Simulation summary

oxygen vacancy near the a-Al2O3/a-In3GaZn2O8 interface, 3.9 Å into the amorphous In3GaZn2O8 from interface 1, at a site bonded to 1 Ga + 2 In + 1 Zn by r2SCAN meta-GGA (remark: one site in one model; one charge is only metastable; the glass itself may hold the carrier; not converged with the cell's size; a charge may be bound only by the small cell; the same calculation in HSE06 missed its lab check) → (+1/0) charge transition level above the VBM of amorphous In3GaZn2O8 1.32 eV
interstitial O near the interface of amorphous HfO2 on amorphous In3GaZn2O8, 0.4 Å into the amorphous In3GaZn2O8 from interface 1, bonded to 1 Hf + 1 O + 2 Zn at charge 0, bonded to 2 In + 2 Zn at charge -2 by HSE06 hybrid DFT (remark: one site in one model; the glass itself may hold the carrier; not converged with the cell's size; this method missed its lab check) → (0/-2) charge transition level above the VBM of amorphous In3GaZn2O8 1.50 eV, Ec − E(0/-2), amorphous In3GaZn2O8 0.76 eV, (0/-2) charge transition level above the VBM of amorphous HfO2 1.91 eV, Ec − E(0/-2), amorphous HfO2 3.65 eV